formula & symmetry & case & theory & result \\
\hline
lead cadmium telluride Pb2CdTe3 & P-3m1 & - & DFT (r2SCAN) & density 7.738 g/cm³; mean distance to the nearest neighbour 3.160 Å; lattice constant a 4.516 Å; lattice constant c 11.05 Å; mean distance from the Cd site to its 6 nearest neighbours 3.082 Å \\
intermetallic TaTiAl2 & P4/mmm & 2/2 superlattice & DFT (PBEsol) & phonon-limited resistivity at 300 K 25.2 μΩ cm \\